Task: estimate the vdW-DF result for Cu3Au-type Cu3Pd.
Answer: density of states within about 0.2 eV of the Fermi level 0.355 states/eV per atom and mean Fermi velocity 7.471 10⁵ m/s

Q: What does rev-vdW-DF2 give for Re3Se2Te4 [P-6m2] (at the lattice parameters of W3Se2Te4)?
A: The density of states within about 0.2 eV of the Fermi level is 0.969 states/eV per atom.

Q: What does LDA give for ZrCo2Si2 [I4/mmm] (-1% axial strain in the [100] direction)?
A: The density of states within about 0.2 eV of the Fermi level is 0.528 states/eV per atom.

Task: estimate the rev-vdW-DF2 result for W2TaS4Se2 [P3m1] ((0001) in-plane biaxial strain of +1.5%).
Answer: density of states within about 0.2 eV of the Fermi level 0.294 states/eV per atom, energy relative to the unstrained cell 6.293 meV/atom and mean in-plane stress, positive in tension 3.523 GPa

Task: estimate the r²SCAN result for Al2MgB6 [P6/mmm].
Answer: density of states within about 0.2 eV of the Fermi level 0.084 states/eV per atom

Task: estimate the mBEEF result for YB6 [Pm-3m] (+3% axial strain in the [111] direction).
Answer: density of states within about 0.2 eV of the Fermi level 0.115 states/eV per atom, energy relative to the unstrained cell 2.509 meV/atom and uniaxial stress, positive in tension 2.612 GPa

Task: estimate the LDA result for IrRuSc4 [I422] (pressurized to 4 GPa).
Answer: density of states within about 0.2 eV of the Fermi level 0.995 states/eV per atom

Q: What does optB86b-vdW give for Ag3Ir2Sc3 [P-62m]?
A: The density of states within about 0.2 eV of the Fermi level is 0.471 states/eV per atom.

Task: estimate the GGA-PBEsol result for InTe [Fm-3m] (-1% uniaxial strain along [110]).
Answer: density of states within about 0.2 eV of the Fermi level 0.460 states/eV per atom, mean Fermi velocity 10.12 10⁵ m/s, energy relative to the unstrained cell 0.450 meV/atom and uniaxial stress, positive in tension -0.480 GPa

Q: What does r²SCAN give for Cr2Ti3N4 [C2/m] (pressurized to 4 GPa)?
A: The density of states within about 0.2 eV of the Fermi level is 0.452 states/eV per atom, the shear modulus (Hill average) is 173.9 GPa, the Young's modulus (Hill average) is 434.7 GPa, the Poisson's ratio (Hill average) is 0.250, the longitudinal speed of sound in a polycrystal is 9.451 km/s and the transverse speed of sound in a polycrystal is 5.459 km/s.

Q: What does r²SCAN give for Al5InAg [P4/mmm] (at the lattice parameters of AgInGa5)?
A: The density of states within about 0.2 eV of the Fermi level is 0.349 states/eV per atom.

Task: estimate the r²SCAN result for AuEu [Cmcm] ((001) in-plane biaxial strain of -0.8%).
Answer: density of states within about 0.2 eV of the Fermi level 1.233 states/eV per atom, mean Fermi velocity 2.542 10⁵ m/s, spin polarisation near the Fermi level 58.15 %, largest spin moment on one atom 6.564 μB, energy relative to the unstrained cell 0.969 meV/atom and mean in-plane stress, positive in tension -0.532 GPa